First-principles data

We ran ωB97M-V//r2SCAN+rVV10 on the reaction aniline → NHPh* + H* (by N-H scission, opening one of the surface's Si-Si bonds) on Si(100)-2×1:H, with a single H on every dimer atom (1.18 nm² cell) (remark: r2SCAN+rVV10 missed its lab check on barriers; the saddle covers only part of the step) and found that its transition-state energy relative to the adsorbed state is 1.05 eV and its ETS − E(separated reactants) is 0.59 eV. We ran rev-vdW-DF2//r2SCAN+rVV10 on the etch step (*O)2TiF2 + H2O(g) → (*O)TiF2(OH) + *OH (H2O breaking the Ti-O back bond; once the site has reacted with 1 HF; Ti in place of the reacting Si atom; the site also has a dative bond to *OH) on OH-terminated SiO2(101) (α-cristobalite, single silanols, 4.9 OH nm⁻²) (1.63 nm² cell) (remark: r2SCAN+rVV10 missed its lab check on barriers) and found that its ΔE‡ relative to the adsorbed reactants is 0.91 eV, its relative TS energy (separated reactants = 0) is 0.29 eV and its reverse barrier is 0.23 eV.